Computed values

Ag-substituted Σ5 (310)[001] STGB (Ni site) of CsCl-type NiAl, 3.86 solute atoms/nm²; LAK + Landauer transport (remark: the same calculation in r2SCAN missed its lab check on pure metals' clean boundaries; may not be converged); specific resistance added to the clean boundary's: 0.151 fΩ m²; specific resistance: 0.745 fΩ m²; mean electron reflection probability: 42.7 %; Landauer conductance per area: 0.5721 ×10¹⁵ S/m²
Σ = 13 (320)[001] symmetrical tilt grain boundary decorated with oxygen in face-centred cubic Cu, interstitial dopant, areal concentration 4.34×10¹⁸ m⁻²; PBEsol + Landauer transport (remark: the same calculation in r2SCAN missed its lab check on pure metals' clean boundaries; the solute changed the boundary's structure; may not be converged); specific resistance added to the clean boundary's: 0.598 fΩ m²; specific resistance: 0.714 fΩ m²; mean electron reflection probability: 45.4 %; Landauer conductance per area: 0.6369 ×10¹⁵ S/m²